First-principles data

(101)-oriented α-cristobalite SiO2 with a single-silanol surface concentration of 4.9 × 10¹⁴ cm⁻², C atom (in C8H14HfNO; bonded to 3 H and N; one of 2 alike) of the adsorbed product of the step O-Hf(C5H5)(NMe2)2* + MeOH → O-Hf(C5H5)(NMe2)(OMe)* + HNMe2 (earlier: HfCp(NMe2)3 binds at O-H and loses NMe2 as HNMe2), coverage 0.61 per nm² / PBEsol ΔSCF on r2SCAN+rVV10 geometries (remark: not checked against measurements; the product may have lower forms) / core-level C 1s binding-energy shift (relative to C bonded to 3 H and N in gaseous HfCp(NMe2)3) 0.10 eV
clean Ru(0001) surface, C atom (in CO; bonded to O, and to 3 Ru of the surface) of reacted tricarbonyl(1,3-cyclohexadiene)ruthenium (split into C8H8O2Ru (on Ru) and CO (on Ru)), coverage 0.99 per nm² / RPBE ΔSCF on r2SCAN+rVV10 geometries (remark: not checked against measurements; other products may be lower) / core-level C 1s binding-energy shift (relative to C bonded to O and Ru in gaseous Ru(chd)(CO)3, after adding the adsorbate-free surface's work function) -2.86 eV